According to r2SCAN+rVV10, KGeI3 (space group P2_1) has a density of 4.39 g cm⁻³ and a crystal binding energy relative to isolated atoms of 2.72 eV/atom. At the r2SCAN+rVV10 level, K2SiTe3 (space group P-1) shows a density of 3.67 g cm⁻³, a formation energy ΔEcp relative to the most competing phases of 11 meV atom⁻¹ and a crystal binding energy relative to isolated atoms of 3.14 eV/atom. At the r2SCAN+rVV10 level, SrHI (space group P-6m2) shows a density of 4.74 g cm⁻³ and a crystal binding energy relative to isolated atoms of 3.25 eV/atom. Measurements on SrHI (PbClF type, P4/nmm) find a density of 4.43 g/cm³ (298 K). At the DFT (PBEsol) level, SrAcIn (space group I4mm) shows a density of 6.29 g cm⁻³ and a density of states at the Fermi energy of 1.47 per eV per atom. According to r2SCAN meta-GGA, KNO3 (space group Pmmn) has a density of 2.47 g cm⁻³, a formation energy ΔEcp relative to the most competing phases of 10 meV atom⁻¹ and a crystal binding energy relative to isolated atoms of 3.88 eV/atom. In experiments on KNO3 (Pnma), the cohesive energy is 1804.1 kJ/mol (enthalpy of atomisation at 298 K). In experiments on KNO3 (orthorhombic, Pnma), the density is 2.109 g/cm³ (289 K). At the r2SCAN+rVV10 level, marcasite-type OsTe2 shows a density of 10.73 g cm⁻³, a formation energy ΔEcp relative to the most competing phases of -153 meV atom⁻¹ and a crystal binding energy relative to isolated atoms of 4.69 eV/atom. According to r2SCAN meta-GGA, alphaII-VO(PO4) has a density of 3.37 g cm⁻³, a formation energy ΔEcp relative to the most competing phases of -74 meV atom⁻¹ and a crystal binding energy relative to isolated atoms of 5.61 eV/atom. At the r2SCAN meta-GGA level, LiCuSn4Te5 (space group I-4) shows a density of 6.03 g cm⁻³, a formation energy ΔEcp relative to the most competing phases of 64 meV atom⁻¹ and a crystal binding energy relative to isolated atoms of 3.02 eV/atom. At the DFT (PBEsol) level, LiAu3Al4Ge (space group Imm2) shows a density of 7.91 g cm⁻³ and a density of states at the Fermi energy of 0.35 per eV per atom. At the r2SCAN meta-GGA level, NaYPd2 (space group Fm-3m) shows a density of 6.85 g cm⁻³, a crystal binding energy relative to isolated atoms of 3.86 eV/atom and a density of states at the Fermi energy of 0.362 per eV per atom. At the r2SCAN meta-GGA level, LiAl7Si2N10 (space group P2_1) shows a density of 3.22 g cm⁻³, a formation energy ΔEcp relative to the most competing phases of 17 meV atom⁻¹ and a crystal binding energy relative to isolated atoms of 5.72 eV/atom. At the r2SCAN+rVV10 level, KIO3 (space group Cc) shows a density of 4.15 g cm⁻³ and a crystal binding energy relative to isolated atoms of 3.23 eV/atom. As measured, KIO3 (P1) has a density of 3.89 g/cm³ (298 K). According to r2SCAN meta-GGA, BaAl(BO3)F2 (space group P-62c) has a density of 4.47 g cm⁻³, a formation energy ΔEcp relative to the most competing phases of -22 meV atom⁻¹ and a crystal binding energy relative to isolated atoms of 6.21 eV/atom. At the r2SCAN+rVV10 level, SrHg3 (space group P6_3/mmc) shows a density of 10.86 g cm⁻³, a formation energy ΔEcp relative to the most competing phases of -18 meV atom⁻¹, a crystal binding energy relative to isolated atoms of 1.52 eV/atom and a density of states at the Fermi energy of 0.50 per eV per atom. According to r2SCAN meta-GGA, MgInBiH (space group P4/nmm) has a density of 7.11 g cm⁻³, a formation energy ΔEcp relative to the most competing phases of 117 meV atom⁻¹, a crystal binding energy relative to isolated atoms of 2.26 eV/atom and a density of states at the Fermi energy of 0.27 per eV per atom. At the r2SCAN+rVV10 level, Bi2SeS2 (space group R-3m) shows a density of 6.86 g cm⁻³, a formation energy ΔEcp relative to the most competing phases of 42 meV atom⁻¹ and a crystal binding energy relative to isolated atoms of 3.20 eV/atom. At the r2SCAN meta-GGA level, LiIn2SbO6 (space group R3) shows a density of 6.36 g cm⁻³ and a crystal binding energy relative to isolated atoms of 4.41 eV/atom. At the r2SCAN meta-GGA level, NaCa4(BO3)3 (space group P1) shows a density of 3.02 g cm⁻³, a formation energy ΔEcp relative to the most competing phases of 24 meV atom⁻¹ and a crystal binding energy relative to isolated atoms of 6.14 eV/atom. When NaCa4(BO3)3 (Ama2) is measured, the density is 3.056 g/cm³ (polycrystal, X-ray density, powder X-ray diffraction). At the r2SCAN+rVV10 level, CsGeI3 (space group R3m) shows a density of 4.63 g cm⁻³, a formation energy ΔEcp relative to the most competing phases of -14 meV atom⁻¹ and a crystal binding energy relative to isolated atoms of 2.77 eV/atom. According to r2SCAN meta-GGA, VGaAl2 (space group P4_2/mmc) has a density of 5.08 g cm⁻³, a crystal binding energy relative to isolated atoms of 3.97 eV/atom and a density of states at the Fermi energy of 0.176 per eV per atom. According to r2SCAN meta-GGA, InVO4-III has a density of 4.69 g cm⁻³, a formation energy ΔEcp relative to the most competing phases of -44 meV atom⁻¹ and a crystal binding energy relative to isolated atoms of 5.35 eV/atom. In the lab, InVO4 (phase not stated) shows a density of 4.61 g/cm³ (crystalline phase). At the r2SCAN+rVV10 level, ClO2F7 (space group C2) shows a density of 2.42 g cm⁻³, a formation energy ΔEcp relative to the most competing phases of 8 meV atom⁻¹ and a crystal binding energy relative to isolated atoms of 1.80 eV/atom. At the r2SCAN meta-GGA level, KSbSe2 (space group R-3m) shows a density of 4.51 g cm⁻³, a formation energy ΔEcp relative to the most competing phases of 44 meV atom⁻¹ and a crystal binding energy relative to isolated atoms of 2.89 eV/atom. According to r2SCAN meta-GGA, LiTbMnN2 (space group P3m1) has a density of 6.92 g cm⁻³ and a formation energy ΔEcp relative to the most competing phases of 70 meV atom⁻¹. According to r2SCAN+D4, HfS2 (space group R-3m) has a density of 5.76 g cm⁻³ and a formation energy ΔEcp relative to the most competing phases of 5 meV atom⁻¹. As measured, HfS2 (P-3m1) has a density of 6.03 g/cm³. At the r2SCAN meta-GGA level, Ac2Hg2InGa5 (space group P-4m2) shows a density of 9.34 g cm⁻³, a crystal binding energy relative to isolated atoms of 2.97 eV/atom and a density of states at the Fermi energy of 0.151 per eV per atom. According to r2SCAN meta-GGA, NaAuSe (space group Pmma) has a density of 6.36 g cm⁻³, a formation energy ΔEcp relative to the most competing phases of 28 meV atom⁻¹ and a crystal binding energy relative to isolated atoms of 3.05 eV/atom. At the r2SCAN meta-GGA level, La3Te4 (space group I-43d) shows a density of 6.71 g cm⁻³, a formation energy ΔEcp relative to the most competing phases of 16 meV atom⁻¹, a crystal binding energy relative to isolated atoms of 4.84 eV/atom and a density of states at the Fermi energy of 0.93 per eV per atom. According to r2SCAN+D4, 2H-MoSeS (space group P6_3mc) has a density of 5.91 g cm⁻³ and a formation energy ΔEcp relative to the most competing phases of 6 meV atom⁻¹. According to r2SCAN meta-GGA, Mg2TlPb (space group Fm-3m) has a density of 7.64 g cm⁻³, a crystal binding energy relative to isolated atoms of 2.13 eV/atom and a density of states at the Fermi energy of 0.384 per eV per atom. According to r2SCAN meta-GGA, YbNiH3 (space group Pm-3m) has a density of 9.20 g cm⁻³, a crystal binding energy relative to isolated atoms of 3.28 eV/atom and a density of states at the Fermi energy of 0.43 per eV per atom. According to r2SCAN meta-GGA, GaSi2As (space group I-42d) has a density of 3.89 g cm⁻³ and a formation energy ΔEcp relative to the most competing phases of 222 meV atom⁻¹.